First-principles data

| crystal | space group | system | functional | result |
|---|---|---|---|---|
| ordered GeSe0.5Te0.5 | P4/mmm | at 1.5 GPa | DFT (LDA) | lowest optical phonon frequency at Γ (imaginary shown as negative) -104.4 cm-1 |
| Ti6GaSb | P-6m2 | at 7.5 GPa | SevenNet-0 (machine-learned potential) | atomic volume 16.1 Å3/atom |
| ordered Si0.5Ge2.5N4 | Pm | - | PET-OMat-S (machine-learned potential) | atomic volume 12.3 Å3/atom |
| Nb2CN | P4/mmm | (001) in-plane biaxial strain of +1%, no out-of-plane cell relaxation | DFT (r2SCAN) | density of states within about 0.2 eV of the Fermi energy 0.437 states/eV per atom; avg. Fermi velocity v_F 8.048 10⁵ m/s; average in-plane normal stress (+ tensile, − compressive) 7.367 GPa |